First-principles data

RuIrGa$_{2}$ [P4/mmm, tetragonal] / MS1 / E$_{f}$: -0.45 eV per atom